Computed values

| Crystal | Symmetry | Method | Remark | Formation energy from the elements [eV per atom] | measured |
|---|---|---|---|---|---|
| Mn2O3 | Pbca | PBE | - | -1.63 | formation enthalpy = -1.99 eV/atom (orthorhombic) |
| PbFeO(BO3) | Pnma | r²SCAN+rVV10, corrected for spin-orbit coupling | - | -1.91 | - |
| PbCrO4 | P21/c | PBE0 | - | -1.44 | formation enthalpy = -930.9 kJ/mol (298.15 K) |
| Tl6SI4 | P4/mnc | RPBE | it relaxed far from the starting structure | -0.65 | formation enthalpy = -595.1 kJ/mol, or -0.5607 eV/atom (298 K, EMF) |
| B1 RbH | - | PBEsol | - | -0.18 | formation enthalpy = -0.271 eV/atom (single crystal, 298 K) |
| omeiite (OsAs2) | Pnnm | B3LYP | - | -0.24 | - |
| α-MnAs | - | BEEF-vdW | - | -0.24 | formation enthalpy = -57.7 kJ/mol (NiAs type, 298 K) |
| B11 TiAu | - | r2SCAN | - | -0.47 | - |